First-principles data

Compound; Symmetry; System; Functional; Remark; Ideal strength in uniaxial strain (first peak of the true stress) [GPa]; Engineering tensile strain at the peak stress [%]
cobalt monoaluminide (CoAl); Pm3̄m; under uniaxial strain perpendicular to (110), in-plane lattice parameters fixed; PBEsol; "not checked against measurements; in r2SCAN an instability sets in before the peak"; 37.4; 24